Computed values

optB88-vdW//r2SCAN+rVV10 run on bare Cu(111), inhibitor layer of 1-hexene (bound by BuCHCH2 → C6H11* + ½ H2), 1.48 nm² cell (remark: r2SCAN+rVV10 missed its lab check on layers' densities and losses; the full layer is unfavourable at 200 °C and 100 Pa) finished: incremental reaction energy per molecule from 2 to 2.7 molecules per nm² = 0.07 eV, incremental reaction energy per molecule from 2.7 to 3.4 molecules per nm² = 0.55 eV
rev-vdW-DF2 run on pristine m-HfO2(-111), ordered monolayer of the phosphonic acid C6H6F9O3P (R-PO(OH)2 → RPO3H* + H*, R = 1H,1H,2H,2H-perfluorohexyl, H* on a surface anion) (remark: not checked against measurements; a small difference, which magnifies errors; at one density or more, protons moved, so the layer isn't quite the equation's product) finished: ΔE_rxn per additional molecule for a coverage change from 2.29 to 3.44 nm⁻² (exothermic if negative) = -2.6 eV
rev-vdW-DF2//r2SCAN+rVV10 run on bare Ru(0001), inhibitor layer of N,N-dimethylaniline (bound by PhNMe2 → C8H10N* + ½ H2), 1.57 nm² cell (remark: r2SCAN+rVV10 missed its lab check on layers' densities and losses) finished: incremental reaction energy per molecule from 0 to 0.6 molecules per nm² = -2.94 eV, incremental reaction energy per molecule from 0.6 to 1.3 molecules per nm² = -2.43 eV, incremental reaction energy per molecule from 1.3 to 1.9 molecules per nm² = -1.46 eV, incremental reaction energy per molecule from 1.9 to 2.5 molecules per nm² = 0.85 eV
rev-vdW-DF2//r2SCAN+rVV10 run on amorphous SiO2 with 4.1 OH per 100 Å² of surface, inhibitor layer of HCOOH (bound by HCOOH + OH* → CHO2* + H2O), 1.45 nm² supercell (remark: r2SCAN+rVV10 missed its lab check on layers' densities and losses; one patch of a glass that a learned potential made; the full layer is unfavourable at 200 °C and 100 Pa; the slab has a lower form) finished: incremental reaction energy per molecule from 3.4 to 4.1 molecules per nm² = 0.50 eV